Simulation summary

MoTaS4 (space group P-6m2), Re atom occupying a Mo lattice site, 1 in 4
functional: vdW-DF-cx
substitution energy: 1.43 eV